Simulation summary

When the band of the bend of OH bonded to Hf and two Zr (the higher in wavenumber of 2 such; one mode per cell) at the reacting site after the step O-HfCl3* + H2O → O-HfCl2(OH)* + HCl (earlier: HfCl4 binds at O-H and loses Cl as HCl) on hydroxylated monoclinic ZrO2(-111), with 4.5 bridging OH per nm² (1.3 nm² cell) is calculated with DFT-PBEsol (remark: not checked against measurements; the product may have lower forms; rough, from few k-points), the infrared intensity per cell, sum of the two in-plane polarizations is 200 km/mol.
We ran DFT (r2SCAN) on an O atom (bonded to 3 In and 1 Ga; 3.31 Å from the defect) at an O vacancy (charge +2; the missing O was bonded to 2 In and 1 Ga; nearest metals In at 2.2 Å, In at 2.2 Å, Ga at 2.9 Å, In at 3.1 Å and Ga at 3.2 Å) in indium gallium oxide (amorphous, 2 In per 1 Ga) (remark: not checked against measurements; a learned potential made the glass; without the cell's charged background, about 0.2 eV higher per unit of positive charge; with the core hole its sign may differ) and found that its O 1s binding energy shift without final-state effects, relative to the O average in the defect-free film is 0.17 eV and its initial-state O 1s core-level binding energy shift relative to the same atom in the defect-free structure is 0.11 eV.
We ran r2SCAN+rVV10 on an adsorbed Cr monomer at a type-B step (triangular microfacet) on Rh(111) (remark: this method missed its lab check on metal adatoms; the slab's magnetism may be an artefact) and found that its adsorption energy at the step foot, relative to the free atom (negative = bound) is -3.949 eV.
We ran transition-state theory with Eckart tunneling on PW6B95-D3(BJ)//ωB97X-D3(BJ) on the reaction of SiH2ClCH3 with H2 to form SiH3Cl and CH4 in the gas phase (remark: the same calculation in ωB97M-V missed its lab check on rates) and found that its base-10 logarithm of the limiting high-pressure rate constant k_∞ in cm³ molecule⁻¹ s⁻¹ at 100 °C is -50.1, its base-10 logarithm of the limiting high-pressure rate constant k_∞ in cm³ molecule⁻¹ s⁻¹ at 200 °C is -42.2, its base-10 logarithm of the limiting high-pressure rate constant k_∞ in cm³ molecule⁻¹ s⁻¹ at 300 °C is -37.0 and its base-10 logarithm of the limiting high-pressure rate constant k_∞ in cm³ molecule⁻¹ s⁻¹ at 400 °C is -33.3.
When cleavage of Si3H8* into SiH3SiHSiH3* and H* on NiSi(111) with Ni/Si termination and 1.9 preadsorbed Cp per nm² (slab area 1.54 × 10⁻¹⁴ cm² per cell) is calculated with RPBE//rev-vdW-DF2 (remark: the saddle has no imaginary mode on a rigid slab; getting through the layer probably has a higher barrier; the reactant is unbound in this method, so this means little), the activation energy from the adsorbed reactant is 0.23 eV.
We ran r2SCAN on HSE06 geometries on the In–Li complex (In_Ga–Li_Ga) in monoclinic gallium sesquioxide (charge -1, spin 1/2, on the Ga site with 4 O at a mean 1.84 Å and the Ga site with 6 O at a mean 2.00 Å, about C1 symmetry, nucleus: Ga with 4 O at 1.78 to 1.88 Å, 3.23 Å from the atom with the most spin) (remark: the sign means little, as η is near 1) and found that its ⁶⁹Ga quadrupolar coupling constant C_Q is 22.3 MHz.
When Re diffusing interstitially in Ti2CN (I4_1/amd) (chemically ordered alloy) is calculated with DFT (r2SCAN), the Q_Bader(Re), lowest-energy state is 0.64 e, the local magnetic moment on Re in the most stable configuration is 0 Bohr magnetons, the defect-induced volume change upon relaxation, lowest-energy state is 25.1 Å3, the minimum Re-C distance in the ground state is 1.90 Å, the minimum Re-N distance in the ground state is 1.91 Å and the minimum Re-Ti distance in the ground state is 2.09 Å.
We ran rev-vdW-DF2 on cyclo[CH2CH2CH2CHCH2CH2CHCH] adsorbed on an Al/Cu-terminated η2-CuAl(001) slab (axes b < c < a) and found that its net Bader charge of the adsorbate is -1.91 e, its work-function difference between the surface with and without the adsorbate, one adsorbate per 1.23 nm² is 0.05 eV and its highest unscaled harmonic adsorbate frequency ω_max is 2932 cm-1.
We ran PBE0-D3(BJ) on r2SCAN+rVV10 geometries on one H2 molecule in amorphous-phase GeO2 (at one cell's bottleneck, in a ring of 9 Ge and 9 O atoms, centred 2 Å from the nearest atom of the undisturbed glass, closest contact H to O 2.09 Å) (remark: not checked against measurements; a learned potential made the glass) and found that its permeation barrier (highest point on the lowest-barrier path through the glass, relative to the free gas) is 0.54 eV and its energy barrier for diffusion along the easiest path through the glass (highest point minus lowest-energy site) is 0.71 eV.
We ran hybrid DFT (HSE06) on interstitial H (charge 0; as H on metal; nearest metals Zn at 1.7 Å, Zn at 2.1 Å, Zn at 2.5 Å, Zn at 2.8 Å and Zn at 3.1 Å) in amorphous In-Zn oxide (In:Zn = 1:3) (remark: not checked against measurements; a learned potential made the glass; the structure isn't a minimum in HSE06) and found that its E(q) − ½[E(q−1) + E(q+1)], positive when this form is never stable, hydride only at -1 is 2.17 eV.
When N on As's site next to a vacancy of Ga in zinc-blende GaAs (F-43m) (charge -3, C3v symmetry) is calculated with PBEsol at r2SCAN's lattice, the ⟨d(N–Ga)⟩ (defect N, 3 neighbors, 64-site cell, 1 k-point) is 1.922 Å.
We ran r2SCAN+rVV10 on the band of the bend of OH bonded to two Hf (the 4th highest in wavenumber of 5 such; 2 modes per cell) at the reacting site after the step O-H* + (O)2HfCl2* → (O)3HfCl* + HCl (earlier: HfCl4 binds at O-H and loses Cl as HCl, then the grafted group loses Cl as HCl to another O-H; one surface proton had also moved) on hydroxylated monoclinic HfO2(001), with 7.6 bridging OH per nm² (1.1 nm² cell) (remark: not checked against measurements; the product may have lower forms) and found that its infrared intensity per cell for polarization perpendicular to the surface is 34 km/mol.